{"formula": "Zr3ZnO", "sg": "Cmcm", "case": "(010) surface", "xc": "DFT (r2SCAN)", "work function [eV]": 3.51}
{"formula": "cubic Co2RuAl (331) surface", "sg": "Fm-3m", "xc": "DFT (r2SCAN)", "work function [eV]": 4.52}